Computed values

PET-OMat-S (machine-learned potential) run on Fe3Ge (Fm-3m) finished: compression modulus = 163 GPa